{"compound": "Ta2MoHg", "space_group": "Fm-3m", "system": "pressurized to 4 GPa", "method": "DFT-PBE", "remark": "doubtful", "density of states at the Fermi level [states/eV per atom]": 0.236, "mean Fermi velocity [10⁵ m/s]": 2.371}